Within rigid-ion Morse (force field), TiGeSi$_{2}$O$_{8}$ (P3m1, trigonal) is found to have a mean atomic volume of 19 Å³ per atom.
CoTiNi2Ge4 (Pm) (+3% biaxial strain in the (100) plane, other dimensions held) was studied in PBE, where its calculated bandgap equals 0.0 eV.
Mo2SSeTe2 (P3m1) (+2% biaxial strain in the (0001) plane) was studied in LDA, where its E(ε) − E(0) equals 10.47 meV per atom and its average in-plane stress (tensile positive) equals 3.937 GPa.
A freestanding sheet of ordered Sn$_{0.5}$Ge$_{0.5}$HfO$_{3}$ (+1.5% biaxial strain in its plane) was studied in PBEsol, where its hole effective mass (harmonic mean over directions) equals 1.233 m_0 and its average in-plane stress σ$_{2D}$ (+ tensile, − compressive) equals 2.099 N/m.
Within SevenNet-0 (machine-learned potential), TiAgAl2 (P4/mmm) (at 6 GPa) (remark: without LO-TO splitting) is found to have a highest Γ-point phonon frequency of 315 1/cm.
Within HSE06, CrMnP$_{2}$S$_{6}$ (C2, monoclinic) is found to have a largest local magnetic moment (spin contribution) of 4.371 μB.
Within PBEsol, InGa$_{2}$P$_{2}$As (P3m1, trigonal) is found to have an average electron effective mass of 0.06 m_0.
Within PBEsol, anatase HfO$_{2}$ is found to have a density ρ of 8.368 g cm⁻³, a nearest-neighbor distance averaged over all atoms of 2.055 Å, an a-axis lattice constant of 3.984 Å, a c lattice constant of 10.53 Å and a shortest interatomic distance involving Hf of 2.055 Å. Experimentally, HfO2 (phase not stated) has a density of 10.01 g/cm³.